Calculated properties

CoMn3Si2V2 (R3m); MACE-MPA-0 (machine-learned potential); wavenumber of the lowest-lying optical phonon at the Brillouin zone centre (negative if imaginary): 158.7 cm⁻¹
Sc2MnTeO8 (Cmmm), spins ferromagnetic; r2SCAN+rVV10; volume: 11.2 Å^3/atom
LaPtAuAl2 (P4/nmm); GGA-PBEsol; density of states N(E) averaged over approximately E_F ± 0.2 eV: 0.625 states/eV per atom
HfIrGa5 (P4/mmm); GGA-PBEsol; elastic stiffness c33: 201.0 GPa; elastic stiffness c44: 50.33 GPa; Poisson's ratio (Voigt–Reuss–Hill average): 0.328; polycrystalline longitudinal elastic wave velocity v_l: 4.314 km s⁻¹; isotropic aggregate V_S: 2.182 km s⁻¹; Debye temperature from elastic constants: 284.9 K
AgAu6Nb (C2/m), uniaxial [001] strain of -1.2%; WC; calculated electronic band gap: 0.00 eV
Hg3P8Zn (C2/m), biaxial ε_∥ = -0.75%, (100) plane; LDA; density of states N(E) averaged over approximately E_F ± 0.4 eV: 0.195 states/eV per atom
Co3Ni2Pt (P2/m), uniaxial [010] strain of +1.5%; PBEsol+DMFT; largest persistent d-electron local moment in the paramagnet: 1.141 Bohr magnetons; largest instantaneous d-shell magnetic moment: 1.726 Bohr magnetons; effective mass enhancement: 2.544
HfPo (Fm-3m); r2SCAN+SOC; density of states N(E) averaged over approximately E_F ± 0.2 eV: 1.028 states/eV per atom; E − E(NiAs-type): 471.0 meV/atom
Nb2NiAl3 (P63/mmc); rev-vdW-DF2; density of states N(E) averaged over approximately E_F ± 0.4 eV: 0.499 states/eV per atom
CIF3 (Cmc21), +1.5% biaxial strain in the (010) plane; rev-vdW-DF2; calculated direct band gap: 3.173 eV
MoNi4Pd2Zn (P-4m2); MACE-MPA-0 (machine-learned potential); B_0: 177 GPa
Ni4Pd3Pt (I4/mmm), biaxial ε_∥ = +1.5%, (001) plane; GGA-PBEsol; net magnetic moment μ: 0.54 μB per atom
Zr2VTe4 (P-1); GGA-PBEsol; crystal density: 7.155 g cm⁻³; average nearest-neighbour interatomic distance: 2.756 Å; lattice parameter along the a axis: 3.824 Å; lattice constant b: 6.841 Å; length of lattice vector c: 7.641 Å; average nearest-neighbor distance at the 6-coordinate Zr site: 2.899 Å
Ga6PAs5 (C2), +3% uniaxial strain along [100]; r²SCAN; directionally averaged hole effective mass (harmonic mean): 0.129 m₀; strain energy: 6.765 meV/atom; tension-positive uniaxial stress: 3.243 GPa
Ag3AuHg2O8 (P-1), uniaxial [100] strain of +1%; HSE; calculated electronic band gap: 1.98 eV
AlGa3Se3Te (P3m1); PET-OMAD-S+D3(BJ) (machine-learned potential); enthalpy of formation: -0.44 eV per atom
AlF6Tl2 (C2/m); GGA-PBEsol; density of states N(E) averaged over approximately E_F ± 0.2 eV: 0.342 states/eV per atom; arithmetic mean of the Voigt and Reuss shear moduli: 15.16 GPa; Hill Young's modulus E_H: 40.97 GPa; Poisson's ratio (Voigt–Reuss–Hill average): 0.351; polycrystalline longitudinal elastic wave velocity v_l: 3.133 km s⁻¹; isotropic aggregate V_S: 1.499 km s⁻¹
TiZnMg2 (P4/mmm); WC; B_0: 71 GPa
GaMnNiRh (Pmmm); GGA-PBEsol (remark: without LO-TO splitting); maximum zone-center phonon frequency (no LO-TO splitting): 270 cm⁻¹
Ba2CuFO2 (R-3m); TASK (remark: doubtful); directionally averaged hole effective mass (harmonic mean): 7.693 m₀
BeCdHgSe3 (P3m1), (0001) plane strained biaxially by +1%, remaining dimensions unchanged; HSE; calculated electronic band gap: 1.20 eV
PbBrCl (Cmmm); rev-vdW-DF2; directionally averaged hole effective mass (harmonic mean): 1.171 m₀
AgPt6Sc (P4/mmm); r²SCAN; density of states N(E) averaged over approximately E_F ± 0.2 eV: 0.905 states/eV per atom; arithmetic mean of the Voigt and Reuss shear moduli: 79.09 GPa; Hill Young's modulus E_H: 211.6 GPa; elastic stiffness c11: 294.3 GPa; elastic stiffness c12: 181.3 GPa; elastic stiffness c13: 176.5 GPa
CaPb4Te5 (I4/m); TM; directionally averaged hole effective mass (harmonic mean): 0.209 m₀; median optical transition energy: 2.432 eV
MoN2Zr (P3m1); GGA-PBEsol; density of states N(E) averaged over approximately E_F ± 0.4 eV: 0.542 states/eV per atom
Y4RuNi3 (P4/mmm); HSE; calculated electronic band gap: 0.00 eV
Se2Te4W3 (P-6m2), biaxial ε_∥ = +2%, (0001) plane; r2SCAN+rVV10; strain energy: 10.48 meV/atom; direction-averaged in-plane stress σ_ip (positive for tension): 3.326 GPa
CsCrS2O8 (P-3); PBEsol+U (remark: doubtful); electron effective mass m*: 6.63 m₀
PbAl2SnO6 (Amm2); HSE; calculated electronic band gap: 2.78 eV
antiperovskite La3InO (Pm-3m); MACE-MPA-0 (machine-learned potential); wavenumber of the lowest-lying optical phonon at the Brillouin zone centre (negative if imaginary): 64.56 cm⁻¹
Bi2FeAlO6 (P4/mmm); MACE-MPA-0 (machine-learned potential) (remark: without LO-TO splitting); maximum zone-center phonon frequency (no LO-TO splitting): 593 cm⁻¹
AgAsSr (Immm); PET-MAD-S 1.6 (machine-learned potential); enthalpy of formation: -0.78 eV per atom